Computed values

At the the study of doping limits (r²SCAN+rVV10, against HSE06's band edges) level, HgAu2SnSe3S [Cm] shows an n-type Fermi-level pinning position below the conduction band edge of 0.71 eV.
According to the study of doping limits (r²SCAN, against HSE06's band edges), α-SrSiO3 [C2/c] has an n-type Fermi-level pinning position below the conduction band edge of 0.49 eV and a p-type Fermi-level pinning energy above the valence-band maximum of 1.04 eV.
According to the study of doping limits (r²SCAN, against HSE06's band edges), GaInAg2Te4 [I-4] has an n-type Fermi-level pinning position below the conduction band edge of 0.14 eV and a p-type Fermi-level pinning energy above the valence-band maximum of -0.15 eV.
According to the study of doping limits (r²SCAN+rVV10, against HSE06's band edges), Mg2Ga2Se3S2 [P-3m1] has an n-type Fermi-level pinning position below the conduction band edge of 0.29 eV, a p-type Fermi-level pinning energy above the valence-band maximum of 0.03 eV and a larger of the doping-limit offsets E_C − E_lim(n) and E_lim(p) − E_V of 0.29 eV.
According to the study of doping limits (r²SCAN, against HSE06's band edges), spinel MgY2S4 [Fd-3m] has an n-type Fermi-level pinning position below the conduction band edge of -0.69 eV, a p-type Fermi-level pinning energy above the valence-band maximum of 0.79 eV and a minimum of the electron and hole doping limits of -0.69 eV.
According to the study of doping limits (r²SCAN+rVV10, against HSE06's band edges), Al2CS [I-42d] has an n-type Fermi-level pinning position below the conduction band edge of -0.78 eV, a p-type Fermi-level pinning energy above the valence-band maximum of 1.15 eV and a larger of the doping-limit offsets E_C − E_lim(n) and E_lim(p) − E_V of 1.15 eV.
According to the study of doping limits (r²SCAN, against HSE06's band edges), BaPo [Fm-3m] has an n-type Fermi-level pinning position below the conduction band edge of -1.28 eV and a p-type Fermi-level pinning energy above the valence-band maximum of -0.33 eV.
At the the study of doping limits (r²SCAN, against HSE06's band edges) level, Ga2Ca3N4 [C2/c] shows an n-type Fermi-level pinning position below the conduction band edge of 0.76 eV, a p-type Fermi-level pinning energy above the valence-band maximum of 0.36 eV and a minimum of the electron and hole doping limits of 0.36 eV.
At the the study of doping limits (r²SCAN+rVV10, against HSE06's band edges) level, GeSb2Se4 [R-3m] shows an n-type Fermi-level pinning position below the conduction band edge of 0.41 eV and a p-type Fermi-level pinning energy above the valence-band maximum of 0.01 eV.
At the the study of doping limits (r²SCAN, against HSE06's band edges) level, Pb4SeS3 [R-3m] shows an n-type Fermi-level pinning position below the conduction band edge of -0.203 eV and a p-type Fermi-level pinning energy above the valence-band maximum of -0.49 eV.
At the the study of doping limits (r²SCAN, against HSE06's band edges) level, AgP2 [P2_1/c] shows an n-type Fermi-level pinning position below the conduction band edge of 0.41 eV, a p-type Fermi-level pinning energy above the valence-band maximum of -1.22 eV and a minimum of the electron and hole doping limits of -1.22 eV.
At the the study of doping limits (r²SCAN, against HSE06's band edges) level, DyAsTe [Pnma] shows an n-type Fermi-level pinning position below the conduction band edge of -0.37 eV and a p-type Fermi-level pinning energy above the valence-band maximum of -0.48 eV.
At the the study of doping limits (r²SCAN, against HSE06's band edges) level, Hg3CdTe4 [P-43m] shows an n-type Fermi-level pinning position below the conduction band edge of -0.694 eV and a p-type Fermi-level pinning energy above the valence-band maximum of -0.27 eV.
At the the study of doping limits (r²SCAN+rVV10, against HSE06's band edges) level, In2ZnGeN4 [I-42m] shows an n-type Fermi-level pinning position below the conduction band edge of -1.30 eV, a p-type Fermi-level pinning energy above the valence-band maximum of 1.37 eV and a minimum of the electron and hole doping limits of -1.30 eV.
According to the study of doping limits (r²SCAN, against HSE06's band edges), NaCuIn2S4 [I-4] has an n-type Fermi-level pinning position below the conduction band edge of 0.02 eV and a p-type Fermi-level pinning energy above the valence-band maximum of 0.49 eV.
At the the study of doping limits (r²SCAN, against HSE06's band edges) level, W2Y2O9 [P2_1/c] shows an n-type Fermi-level pinning position below the conduction band edge of 0.60 eV and a p-type Fermi-level pinning energy above the valence-band maximum of 1.51 eV.